DFT results

Crystal & Space group & Case & Theory & Intraband plasma frequency [eV] \\
\hline
Cu2MnAlSe4 (copper manganese aluminum selenide) & I-4, #82 & - & r2SCAN, from the optical spectrum & 2.11 \\
Ca4Au5Ge3 (calcium gold germanide) & Pm, #6 & - & r2SCAN, from the optical spectrum & 3.01 \\
Rb-Au compound Rb3Au4 & Cmcm, #63 & wavelength: 1770, thickness: 10 & PBEsol, from the optical spectrum & 3.19 \\
dihafnium silicide & I4/mcm, #140 & - & r2SCAN, from the optical spectrum & 3.63 \\